DFT results

HSE06+D3(BJ) gives a sheet of Hf2ZrTiTe8 (C2/m) (1 layer) (remark: doubtful: it includes the strain energy of another functional's geometry) a formation enthalpy of -0.74 eV/atom.

r²SCAN+rVV10 gives tetragonal LaZrPd2 (P4/mmm) (remark: doubtful: it includes the strain energy of another functional's geometry) a formation enthalpy of -0.69 eV/atom.

LDA predicts that monoclinic MgZnGeO4 (Cm) (remark: doubtful: it includes the strain energy of another functional's geometry) has a formation enthalpy of -2.05 eV/atom.

PET-OMAD-S (machine-learned potential) predicts that a nanosheet of monoclinic Hf3PtS4Te4 (P2/m) (1 layer thick) (remark: doubtful: it includes the strain energy of another functional's geometry) has a formation enthalpy of -0.87 eV/atom.